[DFT (r2SCAN)] LuNi4P2 (space group P4_2/mnm, no. 136): hyperbolic bandwidth = 0.00 eV, C* = 8, color coordinate L* = 75, colour coordinate a* = 3, color coordinate b* = 8, minimum plasma energy over polarizations = 2.66 eV
[DFT (r2SCAN)] scheelite-type lutetium orthoarsenate: conduction-band density of states effective mass = 0.43 m_0, electron effective mass in the lightest direction = 0.43 m_0, electron effective mass in the heaviest direction = 0.48 m_0, energy separation to the next conduction band at the CBM = 2.13 eV, hole DOS mass = 8.52 m_0, m_h* along the lightest direction = 2.54 m_0